Computed values

When HfNbO4 in Pmmn is calculated with PW91, the V/N is 11 Å3/atom.
When Co1 Cu6 Pt1 in P-6m2, #187 (-1.5% biaxial strain in the (0001) plane) is calculated with EAM (force field), the ΔE vs. the undeformed cell is 5.629 meV/atom and the avg. in-plane stress (+ = tension) is -5.419 GPa.
We ran HSE06@PBE on diamond cubic silicon and found that its theoretical bandgap energy is 1.2 eV. When Si (Fd-3m) is measured, the band gap is 1.11 eV (diamond, 298 K).
We ran PET-OMAD-S (machine-learned potential) on Al3 Ga3 In1 Sb7 in Cm, #8 and found that its bulk modulus B is 48 GPa.